{"compound": "K₃La(O₂)₃", "space_group": "P2₁3", "method": "HSEsol", "E_form [eV per atom]": -1.5}
{"compound": "Sc₂CBr", "space_group": "P6₃/mmc", "method": "r²SCAN", "E_form [eV per atom]": -1.2}